Simulation summary

With r2SCAN, we obtain for Er3Ni6Al2 (Im-3m) a resistivity temperature coefficient α at 300 K of 0.37 % per K, a ρ(77 K) of 8.1 uOhm cm, a 8 nm wire resistivity at 300 K along the best of three axes of 94 uOhm cm, a current-weighted electron mean free path at 300 K of 6.1 nm, a Drude relaxation time at 300 K of 16 fs and an electronic part of the thermal conductivity at 300 K derived from the electrical resistivity via the W–F law of 13 W m-1 K-1.
Calculations on Er4Ni2InGe4 (C2/m) with r2SCAN yield a resistivity temperature coefficient α at 300 K of 0.35 % per K, a ρ(77 K) of 8.3 uOhm cm, a 8 nm wire resistivity at 300 K along the best of three axes of 58 uOhm cm, a current-weighted electron mean free path at 300 K of 7.7 nm, a Drude relaxation time at 300 K of 16 fs and an electronic part of the thermal conductivity at 300 K derived from the electrical resistivity via the W–F law of 16 W m-1 K-1.
Calculations on Ti6CN (P-31c) with r2SCAN yield a resistivity temperature coefficient α at 300 K of 0.40 % per K, a ρ(77 K) of 28 uOhm cm, a 8 nm wire resistivity at 300 K along the best of three axes of 260 uOhm cm, a current-weighted electron mean free path at 300 K of 1.2 nm, a Drude relaxation time at 300 K of 6.3 fs and an electronic part of the thermal conductivity at 300 K derived from the electrical resistivity via the W–F law of 3.0 W m-1 K-1.
With r2SCAN, we obtain for Heusler ScPd₂In a resistivity temperature coefficient α at 300 K of 0.34 % per K, a ρ(77 K) of 3.6 uOhm cm, a 8 nm wire resistivity at 300 K along the best of three axes of 26 uOhm cm, a current-weighted electron mean free path at 300 K of 6.6 nm, a Drude relaxation time at 300 K of 8.4 fs and an electronic part of the thermal conductivity at 300 K derived from the electrical resistivity via the W–F law of 44 W m-1 K-1.
Calculations on Ir₂GaAl (P4/mmm) with PBEsol with spin–orbit coupling yield a resistivity temperature coefficient α at 300 K of 0.35 % per K, a ρ(77 K) of 2.1 uOhm cm, a 8 nm wire resistivity at 300 K along the best of three axes of 42 uOhm cm, a current-weighted electron mean free path at 300 K of 27 nm, a Drude relaxation time at 300 K of 24 fs and an electronic part of the thermal conductivity at 300 K derived from the electrical resistivity via the W–F law of 67 W m-1 K-1.
With r2SCAN, we obtain for YZr₄N₄ (I4/m) a resistivity temperature coefficient α at 300 K of 0.44 % per K, a ρ(77 K) of 2.5 uOhm cm, a 8 nm wire resistivity at 300 K along the best of three axes of 39 uOhm cm, a current-weighted electron mean free path at 300 K of 5.8 nm, a Drude relaxation time at 300 K of 8.8 fs and an electronic part of the thermal conductivity at 300 K derived from the electrical resistivity via the W–F law of 23 W m-1 K-1.
Calculations on NbGa₃ (I4/mmm) with r2SCAN yield a resistivity temperature coefficient α at 300 K of 0.38 % per K, a ρ(77 K) of 3.1 uOhm cm, a 8 nm wire resistivity at 300 K along the best of three axes of 65 uOhm cm, a current-weighted electron mean free path at 300 K of 28 nm, a Drude relaxation time at 300 K of 43 fs and an electronic part of the thermal conductivity at 300 K derived from the electrical resistivity via the W–F law of 29 W m-1 K-1.
With r2SCAN, we obtain for Sc₂MgRh₄Ga (P4/mmm) a resistivity temperature coefficient α at 300 K of 0.37 % per K, a ρ(77 K) of 1.1 uOhm cm, a 8 nm wire resistivity at 300 K along the best of three axes of 22 uOhm cm, a current-weighted electron mean free path at 300 K of 22 nm, a Drude relaxation time at 300 K of 32 fs and an electronic part of the thermal conductivity at 300 K derived from the electrical resistivity via the W–F law of 93 W m-1 K-1.
Calculations on NaBa₂O (Cmme) with r2SCAN yield a resistivity temperature coefficient α at 300 K of 0.35 % per K, a ρ(77 K) of 5.4 uOhm cm, a 8 nm wire resistivity at 300 K along the best of three axes of 39 uOhm cm, a current-weighted electron mean free path at 300 K of 16 nm, a Drude relaxation time at 300 K of 33 fs and an electronic part of the thermal conductivity at 300 K derived from the electrical resistivity via the W–F law of 28 W m-1 K-1.
Calculations on SrYPt₂As₂ (P6₃/mmc) with PBEsol with spin–orbit coupling yield a resistivity temperature coefficient α at 300 K of 0.35 % per K, a ρ(77 K) of 7.9 uOhm cm, a 8 nm wire resistivity at 300 K along the best of three axes of 40 uOhm cm, a current-weighted electron mean free path at 300 K of 5.4 nm, a Drude relaxation time at 300 K of 9.2 fs and an electronic part of the thermal conductivity at 300 K derived from the electrical resistivity via the W–F law of 19 W m-1 K-1.
With PBEsol with spin–orbit coupling, we obtain for Sc₂Ni₂Sn (P4/mbm) a resistivity temperature coefficient α at 300 K of 0.36 % per K, a ρ(77 K) of 4.3 uOhm cm, a 8 nm wire resistivity at 300 K along the best of three axes of 19 uOhm cm, a current-weighted electron mean free path at 300 K of 4.8 nm, a Drude relaxation time at 300 K of 10 fs and an electronic part of the thermal conductivity at 300 K derived from the electrical resistivity via the W–F law of 27 W m-1 K-1.
Calculations on TbAl₂Ge₂ (P-3m1) with r2SCAN yield a resistivity temperature coefficient α at 300 K of 0.36 % per K, a ρ(77 K) of 3.1 uOhm cm, a 8 nm wire resistivity at 300 K along the best of three axes of 23 uOhm cm, a current-weighted electron mean free path at 300 K of 9.9 nm, a Drude relaxation time at 300 K of 12 fs and an electronic part of the thermal conductivity at 300 K derived from the electrical resistivity via the W–F law of 40 W m-1 K-1.